The point defect Bi_S in CaPbS2 [R-3m] (1/14 substitution) was studied in DFT (LDA) (remark: doubtful: it includes the strain energy of another functional's geometry), where its substitution energy equals 3.72 eV.
Within SevenNet-0 (machine-learned potential), the point defect Al_Pt in CoPtNi [P3m1] (1/9 substitution) is found to have a substitution energy of -2.27 eV.
The point defect Al_Ge in ordered W0.5Mo0.5Ge0.5Si1.5 [P4mm] (1/4 substitution) was studied in PET-OMAD-S (machine-learned potential), where its substitution energy equals -0.40 eV.
Within DFT (LDA), the point defect Sn_In (site 1 of 2) in 3R-indium(II) selenide (1/14 substitution) (remark: doubtful: it includes the strain energy of another functional's geometry) is found to have a substitution energy of 0.89 eV.
The point defect Ag_Au (next to 6 Ga and 3 Mg) in MgAuGa [P31m] (1/9 substitution) was studied in DFT-PBEsol, where its substitution energy equals 0.75 eV.
C substituting for N (site 3 of 6) in InGa4YN6 [P3m1] (1 in 18) was studied in MACE-MPA-0+D3(BJ) (machine-learned potential), where its substitution energy equals 2.11 eV.
Co substituting for Ni in AgNiAl [I4mm] (1 in 9) was studied in DFT-PBEsol (remark: doubtful: it includes the strain energy of another functional's geometry), where its substitution energy equals 0.57 eV.
Within PET-OMat-S (machine-learned potential), the point defect Sb_Te in Zn6S4SeTe [P3m1] (1/4 substitution) is found to have a substitution energy of 1.13 eV.